[vdW-DF-cx] CuBa2O2F (R-3m, rhombohedral) (remark: doubtful): hole eff. mass (directional harmonic avg.) = 4.913 m0
[LDA] CsCuCdS2 (Cmme): formation enthalpy = -0.84 eV/atom
[r²SCAN] AuIrSr2C (P4/mmm, tetragonal): formation enthalpy = -0.49 eV/atom
[SevenNet-l3i5 (machine-learned potential)] ordered Ge0.3Si0.7 (Imm2, orthorhombic), +0.5% uniaxial strain along [010]: volume = 21.4 Å3/atom
[r²SCAN] In3BP2Sb2 (Pmm2, orthorhombic): ρ = 5.308 g cm⁻³, nearest-neighbor distance averaged over all atoms = 2.499 Å, cell parameter a = 4.062 Å, lattice parameter b = 4.152 Å, lattice constant c = 12.25 Å, ⟨d⟩ from the B site to its 4 NNs = 2.320 Å
[rVV10] ReSSe (C2/m, monoclinic): lowest zone-centre optic mode frequency (negative when imaginary) = -225.7 cm^-1
[LDA] In3PSb2 (P3m1): D(E) averaged from about 0.2 eV below to about 0.2 eV above EF = 0.063 states/eV per atom
[r²SCAN+D3(BJ)] 1T-TiSe2 (P-3m1), +2.4% uniaxial strain along [1-100]: D(E) averaged from about 0.2 eV below to about 0.2 eV above EF = 0.221 states/eV per atom, ⟨vF⟩ = 2.970 10⁵ m/s, strain energy Es = 4.273 meV/atom, axial stress under uniaxial loading (tensile positive) = 2.541 GPa
[PBEsol] Li2CdGeSe2Te2 (C2) (remark: without LO-TO splitting): highest Γ-point phonon frequency = 377 cm^-1
[PBEsol] Ga2Mn2YC (P4/mmm, tetragonal), -3% uniaxial strain along [100], other dimensions held (remark: without LO-TO splitting): highest Γ-point phonon frequency = 711 cm^-1
[r²SCAN] BiSrS2Cl (C2/m, monoclinic), on the lattice of CaBiS2Cl: nearest-neighbor distance averaged over all atoms = 2.726 Å, ⟨d⟩ from the Sr site to its 6 NNs = 2.871 Å
[vdW-DF2] Mg2HgZnS4 (R3m): hole eff. mass (directional harmonic avg.) = 0.443 m0
[HSE06] Sr2Ge3Al (P-6m2, hexagonal): computed E_gap = 0.00 eV
[HSE12s] AlGa2BP4 (R3m, rhombohedral), -2.25% biaxial strain in the (11-20) plane: computed E_gap = 1.40 eV
[r²SCAN] TlRhNbLi (F-43m, cubic): volume = 16.1 Å3/atom
[PBEsol] PoAlGaSe4 (I-4, tetragonal): volume = 25.8 Å3/atom
[r²SCAN] NaYW2O8 (I-4) (remark: without LO-TO splitting): highest Γ-point phonon frequency = 924 cm^-1
[AM05] Pt3Ni2Au (P4/mmm), at 5 GPa: volume = 13.5 Å3/atom
[r²SCAN] NbAlO4 (I41md, tetragonal): lowest zone-centre optic mode frequency (negative when imaginary) = 76.29 cm^-1
[HSE06] ordered In0.6Al0.4As (I-4m2, tetragonal): ρ = 4.914 g cm⁻³, nearest-neighbor distance averaged over all atoms = 2.555 Å, cell parameter a = 4.195 Å, lattice constant c = 29.69 Å, ⟨d⟩ from the As site to its 4 NNs = 2.571 Å
[HSE06] hexagonal TiB2: computed E_gap = 0.00 eV; vs lab value: band gap = 0 eV (a metal, no gap)
[r²SCAN] Sr2TeCl2 (P-3m1, trigonal): CBM effective mass = 0.54 m0
[SevenNet-0 (machine-learned potential)] BaCs2Cl2Br2 (I4/mmm, tetragonal): volume = 47.6 Å3/atom
[r²SCAN] Zn4As2IBr (I-4): ρ = 4.907 g cm⁻³, nearest-neighbor distance averaged over all atoms = 2.478 Å, cell parameter a = 5.930 Å, lattice constant c = 11.90 Å, mean bond length at the Br site for 4-fold coordination = 2.782 Å, mean bond length at the I site for 4-fold coordination = 2.843 Å